First-principles data

mBEEF gives a nitrogen-for-oxygen substitution in CuSO4 [P-42c] (1 of 16 replaced) (remark: doubtful: the cells may differ in a second way, such as a distortion that only some of them made, so their differences needn't come from the stated change) a DOS within ~0.4 eV of EF of 0.037 states/eV per atom and a spin polarization around the Fermi energy of -37.55 %.